Calculated properties

crystal  space group  functional  result
C2OZr6  P42/mnm  r2SCAN+rVV10  density of states within about 0.4 eV of the Fermi level 0.541 states/eV per atom
Cr-Ga-Al compound CrGaAl2  I4/mmm  GGA-PBEsol  density of states within about 0.4 eV of the Fermi level 0.363 states/eV per atom; largest spin moment on one atom 1.631 μB